DFT results

We ran r2SCAN on CaAuGaAl (space group No. 12) and found that its n(Au 5d) per atom summed over filled states is 9.6, its barycentre of the filled part of the Au 5d band referenced to the Fermi energy is -5.47 eV, its n(Ga 4s) per atom summed over filled states is 1.3, its barycentre of the filled part of the Ga 4s band referenced to the Fermi energy is -6.43 eV, its n(Ga 4p) per atom summed over filled states is 2.6 and its barycentre of the filled part of the Ga 4p band referenced to the Fermi energy is -2.89 eV.

When CsKNi(CN)4 (space group C2/c) is calculated with r2SCAN, the net spin moment is 0.00 Bohr magnetons per atom.

We ran r²SCAN+rVV10 on BaGeTe3 (space group C2/m) and found that its mean Bader basin volume V_Bader of Ba is 30.5 Å³, its mean Bader basin volume V_Bader of Ge is 19.9 Å³ and its mean Bader basin volume V_Bader of Te is 43.4 Å³.

We ran r²SCAN shifted to the HSE06 gap on Ti2RuPdSb2 (space group I-42d) and found that its refractive index extrapolated to infinite wavelength is 4.23, its electronic part of the relative permittivity (εel) is 17.9, its RI at 589 nm is 5.85, its static electronic birefringence is 0.017, its double refraction for 589 nm light is 0.386 and its direct absorption edge (α = 1 μm⁻¹) is 1.46 eV.